Simulation summary

Q: What does LDA give for 3R-molybdenum diselenide (-2% biaxial strain in the (0001) plane)?
A: The atomic volume is 19 Å³ per atom.

Task: estimate the PBE+U result for the gadolinium osmium germanide Gd3Os2Ge3 (Cmcm, #63).
Answer: ΔHf -0.6 eV atom⁻¹

Q: What does B3LYP give for AlGeLaO6Ti (F-43m, #216)?
A: The calculated band gap is 4.3 eV.

Task: estimate the PBEsol result for Li2AgHF2 (P-3m1) (-3% biaxial strain in the (0001) plane).
Answer: out-of-plane strain ε⊥ for the (0001) orientation 1.456 %

Q: What does PET-OMat-S (machine-learned potential) give for the osmium iron boride OsFe3B4 (Pm, #6) (+2% biaxial strain in the (001) plane)?
A: The atomic volume is 9 Å³ per atom.

Q: What does MACE-MPA-0 (machine-learned potential) give for AsBrTa4 (P4mm, #99)?
A: The wavenumber of the lowest-lying optical phonon at the Brillouin zone centre (negative if imaginary) is 42.84 1/cm.

Task: estimate the PBE+D3(BJ) result for Mo4S6SeTe (Pm).
Answer: atomic volume 18 Å³ per atom

Q: What does PBE give for trigonal cesium antimony bromide?
A: The ΔHf is -1.3 eV atom⁻¹.